Calculated properties

With r2SCAN, we obtain for hexagonal IrRuB2 [P-6m2] a modulus of rigidity of 121 GPa, a Young modulus of 323 GPa, a lateral contraction ratio ν of 0.34, a density ρ of 12.6 g cm⁻³, a B of 323 GPa and a Ranganathan–Ostoja-Starzewski anisotropy index of 1.9.
With r2SCAN, we obtain for orthorhombic IrRh2La4 [Fdd2] a modulus of rigidity of 16.6 GPa, a Young modulus of 45.4 GPa, a lateral contraction ratio ν of 0.37, a density ρ of 7.91 g cm⁻³, a B of 57.8 GPa and a Ranganathan–Ostoja-Starzewski anisotropy index of 0.55.
Calculations on monoclinic IrRhZr2As2 [Pm] with r2SCAN yield a Pugh's ductility index (B/G) of 2.50, a vl of 5.24 km s⁻¹, a shear-wave speed cs of 2.67 km s⁻¹, an average sound velocity of 3.00 km s⁻¹, a TD of 335 K and a minimum lattice thermal conductivity of 0.83 W/mK.
Calculations on rhombohedral Zn2Ni9Zr [R-3m] with r2SCAN yield a maximum ρλ over the transport axes of 14.6 ×10⁻¹⁶ Ω m² and a current spin polarization of 24 %.